r2SCAN+rVV10 run on one Ne atom on free-standing monolayer h-BN with a 13-atom hole (the three rings about one B) whose 9 rim atoms each carry one H, physically adsorbed finished: distance from the sheet's mid-plane = 0.21 Å, lateral distance from the defect's centre = 0.04 Å, Bader charge of Ne = -0.01 e, shortest distance from the guest Ne to the sheet's H = 2.92 Å, largest displacement of an atom of the sheet = 0.03 Å, net spin moment = 0.00 μB
r2SCAN+rVV10//rev-vdW-DF2 run on COOH adsorbed on Ru(0001) precovered with 1.9 chd per nm², 1.59 nm² cell, chd: 1,3-cyclohexadiene (remark: the same calculation in rev-vdW-DF2 missed its lab check on clean surfaces; the clean surface's cell may differ in width) finished: change in adsorption energy from the clean surface (positive if weaker) = 0.00 eV
rev-vdW-DF2//r2SCAN+rVV10 run on (110)-oriented Si with an otherwise H-saturated surface, reaction GeCl3* + H* → GeCl2* + HCl(g) (elimination from an adsorbed fragment; the group's Cl leaves with the other site's H, and its Ge atom bonds to that site) at two bonded surface atoms (Ge-GeCl3 and Ge-H), in-plane supercell area of 1.25 nm² (remark: not checked against measurements) finished: reaction energy (to the separated products) = 1.90 eV, reaction energy (to the adsorbed products, before desorption) = 1.64 eV, desorption energy of the gaseous product = 0.26 eV
HSE06-D3(BJ)//r2SCAN+rVV10 with a ωB97M-V cluster correction run on dimerized Si(100)-(2×1) with one terminal Si-H bond per dimer atom, etch step (*Si)2(*SiH)Si• + SF4(g) → (*Si)2(*SiH)SiF + SF3(g) (the dangling bond taking F from SF4), simulation cell of 1.18 nm² (remark: not checked against measurements) finished: adsorption energy before reaction (negative if bound) = -0.34 eV
r2SCAN-D4//ωB97X-D3(BJ) run on gas-phase ligand exchange MoOCl3 + Al(N(CH3)2)3 → MoO(N(CH3)2)Cl2 + Al(N(CH3)2)2Cl (remark: not checked against measurements) finished: reaction enthalpy at 298 K = -85.5 kJ/mol
harmonic transition-state theory on RPBE//rev-vdW-DF2 run on Si3H8* → SiH3SiHSiH3* + H* on Si-terminated C54-TiSi2(111) with preadsorbed CH3CH(CH3)O at 4.4 nm⁻², in-plane cell area 1.36 nm² (remark: the layer has a lower arrangement that the search missed; the surface itself rearranges; counts from the reactant's rearranged layer; the top may be too high, as its layer is in a higher form than the reactant's; the search may have missed a lower arrangement of the layer) finished: log10 of the reaction probability per collision from the gas (300 °C, if the layer doesn't block it) = -36.4
harmonic transition-state theory on optB88-vdW//rev-vdW-DF2 run on reaction MoF6* + H* → MoF5* + HF* on Mo/Si-terminated tetragonal MoSi2(110) (remark: the same calculation in rev-vdW-DF2 missed its lab check on barriers; the saddle is only one stage's, and another may be higher; a lower path, on which other bonds change too, may exist; DFT didn't follow the whole path; the saddle is mainly another motion than the bond's breaking) finished: log10 of the forward rate constant in s⁻¹ (200 °C, per site at unit coverages) = -2.4, log10 of the forward rate constant in s⁻¹ (300 °C, per site at unit coverages) = 0.5, log10 of the forward rate constant in s⁻¹ (400 °C, per site at unit coverages) = 2.5, log10 of the backward rate constant in s⁻¹ (300 °C, per site at unit coverages) = -4.1
DD-PBE0 on HSE06 geometries run on C (space group Fd-3m), B on C's site next to Ge on C's site, charge 0, spin 1/2, about C3v symmetry, nucleus: C with 4 C at 1.53 to 1.55 Å, 2.29 Å from the atom with the most spin, mean of 3 alike finished: isotropic ¹³C hyperfine coupling a = 24.0 MHz, axial ¹³C hyperfine coupling b (A∥ = a + 2b) = 5.72 MHz, net spin on the atom (in its Voronoi cell) = 0.042 electrons
r2SCAN+rVV10 run on non-passivated (11-20) surface of 4H-SiC, C atom (bonded to H and 2 C, and to C of the surface) of intact adsorbed aniline, adsorbed at a surface density of 0.93 × 10¹⁴ per cm² finished: bond length C-H = 1.09 Å, shortest bond length C-C = 1.57 Å, longest bond length C-C = 1.59 Å, bond length C-C (to the surface) = 1.64 Å, height above the adsorbate-free surface's top heavy atom = 1.2 Å
r2SCAN+rVV10 run on monolayer MoSe2 with an adsorbed Mn_6 cluster, energetically preferred flat adsorption geometry (remark: the flat form isn't level) finished: shortest Mn-Mn distance within the cluster = 2.61 Å, shortest distance to a surface Se atom = 2.48 Å, net Bader charge on the cluster = 2.02 e, net Hirshfeld spin moment on the cluster = 1.3 μB, adhesion energy against the free cluster frozen in this shape (positive if bound) = 3.88 eV
r2SCAN+rVV10 run on α-cristobalite SiO2(101) with a single-silanol density of 4.9 nm⁻², loss peak (mostly the O-H stretch of OH bonded to Si) in the infrared difference spectrum (after less before, reacting groups only, field normal to the surface, 20 cm-1 line width) of the step O-SiMe3* + [AlMe2(OiPr)]2 → O-Al2Me3(OiPr)2* + SiMe4 (earlier: SiMe3(NMe2) binds at O-H and loses NMe2 as HNMe2), in-plane cell area of 1.6 nm² (remark: such values missed their lab check in r2SCAN+rVV10; the product may have lower forms) finished: harmonic wavenumber = 3782 cm-1
G0W0@ωB97X-D3(BJ)//ωB97X-D3(BJ) run on gaseous PFCl2, name: dichlorofluorophosphine finished: binding energy of occupied level 1 (counted from the highest, with levels of like energy grouped) = 10.9 eV, binding energy of occupied level 2 (counted from the highest, with levels of like energy grouped) = 12.1 eV, binding energy of occupied level 3 (counted from the highest, with levels of like energy grouped) = 12.5 eV, binding energy of occupied level 4 (counted from the highest, with levels of like energy grouped) = 13.1 eV, binding energy of occupied level 5 (counted from the highest, with levels of like energy grouped) = 13.8 eV, binding energy of occupied level 6 (counted from the highest, with levels of like energy grouped) = 14.7 eV
r2SCAN+rVV10 run on wurtzite Al0.67Sc0.33N(0001) thin-film capacitor with its top and bottom W(110) electrodes shorted together, 8 cation planes thick, ordered alloy with zigzag chains of the rarer cation, bcc W strained to fit the film, abrupt single-domain model, with 2/3 N added for each outermost cation at its top interface, at the top electrode (remark: this method missed its lab check; an electrode reconstructed; includes any change in the interface's bonding) finished: change in the electron barrier on polarization switching (pointing away from the electrode minus toward it) = -0.12 eV, effective screening length = -0.005 Å
harmonic transition-state theory on rev-vdW-DF2 run on SiH2I2* → SiHI2* + H* reaction on dmap-precovered (1.9 dmap/nm²) NiSi(111) with Ni/Si termination, 1.54 nm² cell, dmap: 1-dimethylamino-2-propoxide (remark: this method missed its lab check on clean surfaces' barriers; the layer has a lower arrangement that the search missed) finished: log10 of the forward rate constant in s⁻¹ (200 °C) = 12.7, log10 of the forward rate constant in s⁻¹ (300 °C) = 12.8, log10 of the forward rate constant in s⁻¹ (400 °C) = 12.8, log10 of the reaction probability per collision from the gas (300 °C, if the layer doesn't block it) = 0.0
HSE06 run on substitutional N on the O site near the interface of Al2O3 on Al0.25Ga0.75N(0001), amorphous Al2O3 on Al0.25Ga0.75N(0001) (Ga face), interface no. 1, 4.7 Å from the interface into the Al2O3, site with 3 Al nearest neighbours (remark: one site in one model; a metastable level; includes a wider rearrangement of the stack; this method missed its lab check; includes rebonding) finished: mass-weighted displacement ΔQ between the charge states (+1/0) = 14.9 amu^½ Å
PBEsol ΔSCF on r2SCAN+rVV10 geometries run on hydroxylated monoclinic HfO2(-111) slab carrying 2.3 terminal OH groups, 2.3 bridging OH groups and 2.3 H2O molecules per square nanometer of surface, Si atom (in Cl4Si2; bonded to 3 Cl and Si) of reacted Si2Cl6 (split into Cl4Si2 (on O) and 2 × Cl (on Hf)), adsorbed at a surface density of 0.76 × 10¹⁴ per cm² (remark: not checked against measurements; other products may be lower) finished: core-level Si 2p3/2 binding-energy shift (relative to Si bonded to 3 Cl and Si in gaseous Si2Cl6) = -1.79 eV
r2SCAN+rVV10//rev-vdW-DF2 run on loss of one O atom from adsorbed HCOOH to the Mo(110) surface, leaving CHOH* and O*, at a CO precoverage of 10.7 per nm², in-plane cell area 1.12 nm² (remark: not checked against measurements) finished: reaction energy (each species adsorbed separately) = -0.70 eV
harmonic transition-state theory on rev-vdW-DF2 run on the reaction IrCp(CO)2* → Ir(CO)2* + (Cp)* on Ir(111) precovered with 5.0 O per nm², 1.61 nm² cell (remark: this method missed its lab check on clean surfaces' barriers; DFT didn't follow the whole path; may be too fast, as any rise to the separated fragments isn't counted) finished: log10 of the reaction probability per collision from the gas (300 °C, if the layer doesn't block it) = 0.0
r2SCAN run on θ-Al2O3 (space group C2/m), Br migration by the interstitial mechanism, path: the lowest for long-range travel along one line, charge +1 (remark: not checked against measurements) finished: lowest principal value of the saddle's elastic dipole less the ground state's orientation average (positive if it expands the crystal) = -10.4 eV, middle principal value of the saddle's elastic dipole less the ground state's orientation average (positive if it expands the crystal) = 4.8 eV, highest principal value of the saddle's elastic dipole less the ground state's orientation average (positive if it expands the crystal) = 10.5 eV
HSE06 run on interstitial C near the Si4O5N2/Si(001) interface, 0.7 Å into the Si from interface 2, bonded to 1 H + 3 Si at charge +2, bonded to 3 Si at charge -2 (remark: one site in one model; one charge is only metastable; includes a wider rearrangement of the stack; its rebonding leaves an atom further out short of a bond; this method missed its lab check; includes rebonding) finished: vertical level above valence band of Si (charge -1 to 0) = 0.44 eV, relaxation energy after the vertical transition (charge -1 to 0) = 0.84 eV, mass-weighted displacement ΔQ between the charge states (0/-1) = 18.9 amu^½ Å
r2SCAN run on m-ZrO2, substitutional palladium on the zirconium site (Pd_Zr), total spin moment of 2 μB in the +2 charge state and 1 μB in the +1 charge state, with a metastable structure in the +1 charge state (remark: the same atoms are lower as another defect; one charge would lose its carrier to a band; such energies were too low in their lab check) finished: vertical emission energy if radiative (electron capture at charge +2) = 3.71 eV
r2SCAN run on 2H-MoS2, selenium-titanium pair (Se_S–Ti_Mo), 2H polytype, at the measured lattice, charge -2, atom: Mo with 5 S at 2.39 to 2.40 Å and 1 Se at 2.52 Å, 2.5 Å from the defect finished: Bader charge of Mo (ground state) = 1.17 e, change in the Bader charge of Mo (from the perfect crystal) = -0.07 e
r2SCAN + T-matrix and Boltzmann transport run on c-BN, aluminum interstitial (Al_i), defect charge +1, conc. 1E20 cm-3, temp. 300 K, relaxation-time approx., w/o free-carrier scattering (remark: this method missed its lab check on dopants that give free carriers; the defect's scattering is probably a little low) finished: phonon frequency (below which 50% of the heat is carried) = 8.5 THz, phonon mean free path (below which 50% of the heat is carried) = 76 nm
rev-vdW-DF2 run on SiI2OCH(CH3)2(a) → SiIOCH(CH3)2(a) + I(a) on Ti5Si3(0001)-Si/Ti (remark: not checked against measurements; the program warned about an electronic state) finished: reaction energy (each species adsorbed separately) = -1.39 eV